Computed values

Formula, Symmetry, Functional, Formation enthalpy [eV atom⁻¹], lab value
CaCoAuP, P4/nmm, DFT-r2SCAN, -0.77, -
Ag1 Mg5 Zn2, "I4/mcm, no. 140", DFT-r2SCAN, -0.08, -
Al6 Ga2 Mn1, "P-62m, no. 189", DFT-r2SCAN, -0.01, -
olivine LiFePO4, -, r²SCAN+U, -2.36, "formation enthalpy -1616 kJ/mol (triphylite, 298 K)"
Ba2 O9 Ta5, "P4/mmm, no. 123", DFT-r2SCAN, -2.83, -
K2CdNiF6, Fm-3m, r²SCAN+U, -2.69, -
Ba2 Np1 S2 Se2, "I4/mmm, no. 139", r²SCAN+rVV10, -2.16, -
Al2 Cu1 Na1 Se4, "I-42m, no. 121", DFT-r2SCAN, -0.91, -